DFT results

formula  symmetry  system  functional  remark  formation enthalpy [eV per atom]
CaPdAgSn2  F222  ordered F222 structure  SevenNet-l3i5 (machine-learned potential)  -  -0.47
Ba3GeO  Pm-3m  -  DFT (LDA)  -  -1.44
AgAlSe2  Amm2  -  DFT-r2SCAN  -  -0.59
Sc2Rh4TlAl  P4/mmm  -  PBEsol+SOC  doubtful: it includes the strain energy of another functional's geometry  -0.83
Mg4PtRh  Cmmm  -  DFT-HSE06  doubtful: it includes the strain energy of another functional's geometry  -0.64
HfTa2CrC3  R3m  -  DFT-PBEsol  -  -0.49
CuAgPtNiAl4  Pmmm  -  vdW-DF-C09  doubtful: it includes the strain energy of another functional's geometry  -0.47
AgCuAu3Sn3  P3m1  -  DFT-PBEsol  -  -0.09
CrPt6Sn  P4/mmm  -  DFT-r2SCAN  -  -0.34
EuCuAs  I41md  -  DFT-HSE06  doubtful: it includes the strain energy of another functional's geometry  -0.91
Sc6O  P-31m  -  DFT-PBEsol  -  -0.88
Ru2Al3  I4/mmm  -  rSCAN  doubtful: it includes the strain energy of another functional's geometry  -0.77
Pd2P  Cmc21  -  optB88-vdW  doubtful: it includes the strain energy of another functional's geometry  -0.36
YPtP  P-6m2  -  DFT-HSE06  -  -1.58
TaWNb2Si4Sb4  I4mm  -  SG4  -  -0.42
AgInCdSiSe4  I-4  -  DFT-PBEsol  -  -0.19